Calculated properties

At the optB88-vdW//rev-vdW-DF2 level, the reaction Ir(MeCp)(cod)* → Ir(cyclo[CCH2CH2CHCHCH2CH2CH])(MeCp)* + H* on Ir(111) precovered with 5.0 O per nm² (1.61 nm² cell, cod: 1,5-cyclooctadiene) (remark: the same calculation in rev-vdW-DF2 missed its lab check on clean surfaces' barriers; any barrier to entering the layer is left out) shows an apparent activation barrier, referenced to the gas-phase reactant of -0.66 eV. According to optB88-vdW//rev-vdW-DF2, the reaction Rh(EtCp)(chd)* → Rh(chd)* + (EtCp)* on Rh(111) precovered with 7.6 CO per nm² (1.57 nm² cell, chd: 1,3-cyclohexadiene) (remark: the same calculation in rev-vdW-DF2 missed its lab check on clean surfaces' barriers; a lower path may have been missed; any barrier to entering the layer is left out; DFT didn't follow the whole path) has an apparent activation barrier, referenced to the gas-phase reactant of -1.86 eV. At the rev-vdW-DF2 level, the elementary step MoCl₄* → MoCl₃* + Cl* on O-covered Mo(321) with 10.8 preadsorbed O atoms per nm² (1.11 nm² of surface per periodic cell) (remark: this method missed its lab check on clean surfaces' barriers; the layer rearranges into a higher form than its reference, and a lower one may exist) shows an apparent activation barrier, referenced to the gas-phase reactant of -3.18 eV and a TS energy shift, covered minus clean surface, gas-referenced of 2.73 eV. According to r²SCAN+rVV10//rev-vdW-DF2, the reaction HCOOH* → CHOH* + O* on Ru(10-15) precovered with 5.9 C2H5 per nm² (1.35 nm² cell) (remark: the same calculation in rev-vdW-DF2 missed its lab check on clean surfaces' barriers; the layer has a lower arrangement that the search missed; the layer rearranges into a higher form than its reference, and a lower one may exist; the search may have missed a lower arrangement of the layer) has an apparent activation barrier, referenced to the gas-phase reactant of 0.33 eV and a TS energy shift, covered minus clean surface, gas-referenced of 1.07 eV. At the r²SCAN+rVV10//rev-vdW-DF2 level, the reaction WBr5* → WBr4* + Br* on Si-terminated tetragonal WSi2(112) precovered with 7.2 H per nm² (1.24 nm² cell) (remark: the same calculation in rev-vdW-DF2 missed its lab check on clean surfaces' barriers; the layer rearranges into a higher form than its reference, and a lower one may exist; any barrier to entering the layer is left out; the top lies below the separated reactants or products) shows an apparent activation barrier, referenced to the gas-phase reactant of -2.17 eV. According to RPBE//rev-vdW-DF2, the reaction Ni(tmeda)Cl2* → Ni(tmeda)Cl* + Cl* on Ni/Si-terminated NiSi(111) precovered with 2.6 Si per nm² (1.54 nm² cell, tmeda: tetramethylethylenediamine) (remark: the surface itself rearranges; may be bound too weakly, as this method favours another spin; further bonds break past the saddle) has an apparent activation barrier, referenced to the gas-phase reactant of 0.17 eV.